DFT results

With r²SCAN+rVV10, we obtain for C₇H₇ClN₄ (P2₁/c, #14) a nearest-neighbour C–H distance of 1.07 Å, a nearest-neighbour C–N distance of 1.15 Å and a nearest-neighbour H–Cl distance of 2.34 Å.
With r²SCAN+U, we obtain for NbCuO₃Cl (P1̄, #2) a nearest-neighbour Nb–O distance of 1.77 Å, a nearest-neighbour Cu–O distance of 1.91 Å and a nearest-neighbour Cu–Cl distance of 2.29 Å.
With r²SCAN, we obtain for ZrPtAuZn (F-43m) a nearest-neighbour Pt–Zn distance of 2.82 Å, a nearest-neighbour Zr–Au distance of 2.82 Å and a nearest-neighbour Zr–Pt distance of 2.82 Å.
Calculations on Na₂Mn₂CrO₆ (sodium manganese chromium oxide) (C2, #5) with r²SCAN+U yield a nearest-neighbour Mn–O distance of 1.87 Å, a nearest-neighbour Cr–O distance of 1.98 Å and a nearest-neighbour Na–O distance of 2.31 Å.
With r²SCAN, we obtain for FeCoPt₂ intermetallic (Pmm2, #25) a nearest-neighbour Fe–Pt distance of 2.61 Å and a nearest-neighbour Co–Pt distance of 2.64 Å.
Calculations on BaMg₂Zn₂Ge₂ (barium magnesium zinc germanide) (R3̄m, #166) with r²SCAN yield a nearest-neighbour Mg–Zn distance of 2.68 Å, a nearest-neighbour Zn–Ge distance of 2.70 Å and a nearest-neighbour Ba–Ge distance of 3.42 Å.
Calculations on Mg₂PtIn₈ intermetallic (P4/mmm, #123) with r²SCAN yield a nearest-neighbour Pt–In distance of 2.79 Å, a smallest indium–indium separation d_min of 3.17 Å and a nearest-neighbour Mg–In distance of 3.21 Å.
With r²SCAN+U+rVV10, we obtain for In₂V₃Cl₈ (indium vanadium chloride) (C2/m, #12) a nearest-neighbour V–Cl distance of 2.47 Å and a nearest-neighbour In–Cl distance of 2.92 Å.
With r²SCAN, we obtain for TiWN₂ (titanium tungsten nitride) (P4/mmm, #123) a nearest-neighbour Ti–N distance of 2.14 Å and a nearest-neighbour W–N distance of 2.14 Å.
Calculations on Ag₅Cr₂Cl₁₂ (silver chromium chloride) (C2/m, #12) with r²SCAN+U yield a nearest-neighbour Cr–Cl distance of 2.34 Å and a nearest-neighbour Ag–Cl distance of 2.50 Å.
Calculations on MgInVO4 (C2/m) with r²SCAN+U yield a nearest-neighbour Mg–O distance of 1.97 Å, a nearest-neighbour V–O distance of 2.05 Å and a nearest-neighbour In–O distance of 2.14 Å.
With r²SCAN, we obtain for PtCu₆Ag intermetallic (P4/mmm, #123) a smallest copper–copper separation d_min of 2.59 Å, a nearest-neighbour Pt–Cu distance of 2.59 Å and a nearest-neighbour Cu–Ag distance of 2.63 Å.
With r²SCAN, we obtain for ScNi₄P₃ (scandium nickel phosphide) (P4/mmm, #123) a smallest phosphorus–phosphorus separation d_min of 2.20 Å, a nearest-neighbour Ni–P distance of 2.21 Å and a nearest-neighbour Sc–P distance of 2.85 Å.
Calculations on YB5O9 (P21/c) with r²SCAN yield a nearest-neighbour B–O distance of 1.36 Å and a nearest-neighbour Y–O distance of 2.29 Å.
With r²SCAN, we obtain for CaYAl₆ intermetallic (Pmm2, #25) a smallest aluminum–aluminum separation d_min of 2.72 Å, a nearest-neighbour Ca–Al distance of 3.11 Å and a nearest-neighbour Y–Al distance of 3.12 Å.
Calculations on C₁₅H₁₅F₂N₃O₄S (P1̄, #2) with r²SCAN+rVV10 yield a nearest-neighbour O–S distance of 1.52 Å.